reduced-density amorphous InGaZnO4 (ρ = 5.53 g cm⁻³), O atom (bonded to 1 In, 1 Ga and 2 Zn; 3.96 Å from the defect) at an O vacancy holding one H (charge +1; as H on metal; the missing O was bonded to 2 In, 1 Ga and 1 Zn; nearest metals Ga at 1.8 Å, In at 2.2 Å, In at 2.6 Å, Zn at 3.6 Å and Zn at 3.7 Å)
functional: LAK on r2SCAN geometries
remark: such values missed their lab check; a learned potential made the glass; includes a lasting rearrangement of the glass
¹⁷O quadrupolar coupling constant C_Q: 3.40 MHz